Simulation summary

| formula | symmetry | functional | result |
|---|---|---|---|
| Rb3TlIn2O6 | C2/m | r²SCAN | mean onsite force constant of the rubidium atoms 61 N/m; mean onsite force constant of the thallium atoms 191 N/m; mean onsite force constant of the indium atoms 215 N/m; mean onsite force constant of the oxygen atoms 125 N/m |
| monoclinic Cr3Se4 | C2/m, #12 | r²SCAN | mean onsite force constant of the chromium atoms 128 N/m; mean onsite force constant of the selenium atoms 114 N/m |
| USb2O6 | C2/m | r2SCAN+rVV10 | mean onsite force constant of the uranium atoms 646 N/m; mean onsite force constant of the antimony atoms 288 N/m; mean onsite force constant of the oxygen atoms 201 N/m |
| NiDyP | P63/mmc, #194 | r²SCAN | mean onsite force constant of the dysprosium atoms 113 N/m; mean onsite force constant of the nickel atoms 132 N/m; mean onsite force constant of the phosphorus atoms 169 N/m |
| CrSeO3F | P-1, #2 | r2SCAN+U | mean onsite force constant of the chromium atoms 358 N/m; mean onsite force constant of the selenium atoms 530 N/m; mean onsite force constant of the oxygen atoms 249 N/m; mean onsite force constant of the fluorine atoms 130 N/m |
| Rh2O3(II)-type ferric oxide | - | r2SCAN+U | mean onsite force constant of the iron atoms 229 N/m; mean onsite force constant of the oxygen atoms 197 N/m |
| testibiopalladite (PdSbTe) | - | r²SCAN | mean onsite force constant of the palladium atoms 113 N/m; mean onsite force constant of the antimony atoms 113 N/m; mean onsite force constant of the tellurium atoms 104 N/m |
| ReSm3O7 | Amm2, #38 | r²SCAN | mean onsite force constant of the samarium atoms 213 N/m; mean onsite force constant of the rhenium atoms 577 N/m; mean onsite force constant of the oxygen atoms 187 N/m |
| SrFe2Se4O12 | P2/m, #10 | r2SCAN+U | mean onsite force constant of the strontium atoms 79 N/m; mean onsite force constant of the iron atoms 236 N/m; mean onsite force constant of the selenium atoms 540 N/m; mean onsite force constant of the oxygen atoms 224 N/m |
| Bi5AgTe8 | F-43m, #216 | r2SCAN+rVV10 | mean onsite force constant of the silver atoms 37 N/m; mean onsite force constant of the bismuth atoms 75 N/m; mean onsite force constant of the tellurium atoms 67 N/m |
| Al8Fe4Eu | I4/mmm, #139 | r²SCAN | mean onsite force constant of the europium atoms 138 N/m; mean onsite force constant of the iron atoms 157 N/m; mean onsite force constant of the aluminum atoms 121 N/m |
| beta-Al2TiO5 | Cmcm | r²SCAN | mean onsite force constant of the aluminum atoms 315 N/m; mean onsite force constant of the titanium atoms 451 N/m; mean onsite force constant of the oxygen atoms 274 N/m |